Simulation summary

Cs2SnCl4IBr [I4mm]
functional: r2SCAN
ΔHf: -1.66 eV per atom

HfPtSe3Te [P3m1]
functional: HSE06+D3(BJ)
ΔHf: -0.97 eV per atom